Simulation summary

crystal, theory, remark, length of the breaking Nb-Cl bond in the transition state [Å], Cl···Si distance in the TS geometry (bond making) [Å], q_Bader(ads) at the TS [e], zero-point energy contribution to the forward activation barrier [eV]
Nb(CH3)3Cl2(a) + Si(a) → Nb(CH3)3Cl(a) + SiCl(a) on NbSi2(10-12) (Si-terminated), rev-vdW-DF2, the saddle has no imaginary mode on a rigid slab, 2.61, 2.50, -1.14, -0.01